Simulation summary

Q: What does PBEsol ΔSCF on r2SCAN+rVV10 geometries give for a surface Zr atom (bonded to 6 O, and to O of the adsorbate; 0.8 Å below the adsorbate-free surface's top heavy atom) beside adsorbed atomic O on clean monoclinic ZrO2(-111) surface (coverage 0.75 per nm²) (remark: its lab check passed, but had no case like this; less sure for a transition metal in a compound)?
A: The core-level Zr 3d5/2 binding-energy shift (relative to the substrate's own line) is -0.10 eV.